Simulation summary

formula  functional  result
P63/mmc WSe2(0001) on R-3m Ba3V2O8(0001)  r²SCAN+rVV10 with HSE06 band edges  VBO (WSe₂ − Ba₃V₂O₈) 0.701 eV; CBO (WSe₂ − Ba₃V₂O₈) -3.23 eV
α-BiNbO₄(010)/monoclinic HfZrO₄(102̄) [ferroelectric hafnia (210)] interface  r²SCAN+rVV10  separation work 1.34 J/m^2; closest atomic contact across the interface 2.05 Å; interface dipole potential step ΔV -1.33 eV
hexagonal SrAg₅(0001)/tetragonal Ba₂TiSi₂O₈(100) interface  r²SCAN+rVV10  closest atomic contact across the interface 2.26 Å; interface dipole potential step ΔV 0.893 eV
orthorhombic Nb₃B₄(001)/rhombohedral In₆WO₁₂(123̄1̄) interface  r²SCAN+rVV10  closest atomic contact across the interface 2.04 Å; interface dipole potential step ΔV -0.0940 eV